First-principles data

DFT (r2SCAN) predicts that the (1 0 0) facet of Li2RaSnSe4 (#121) (10.7 Å thin film) has an ionization potential of 6.13 eV.

HSEsol gives the (1 0 0) facet of Cs2TeCl4Br2 (#139) (11.3 Å thin film) an ionization potential of 6.80 eV.

SCAN+rVV10 gives the (11-20) surface of MgPb2SSe2 (P3m1) (10.2 Å film) an ionization potential of 5.06 eV.

PBE0@PBE predicts that the (1 1 0) facet of beta-cristobalite-type germanium dioxide (#122) (9.0 Å thin film) has an ionization potential of 9.91 eV.

r2SCAN+D3(BJ)-ATM gives a nanosheet of In5GaSe3S3 (#8) (layer number N = 1) an ionization potential of 6.32 eV.

r2SCAN+SOC gives the (1 0 0) facet of CsLi2Sb (#59) (19.1 Å thin film) an ionization potential of 3.42 eV.

DFT (LDA) gives the (010) surface of GaAlNSb (Cc) (11.2 Å film) an ionization potential of 4.73 eV.

hybrid DFT (HSE06) predicts that the (0 1 0) facet of double perovskite Ca2AlNbO6 (10.8 Å thin film) has an ionization potential of 6.89 eV.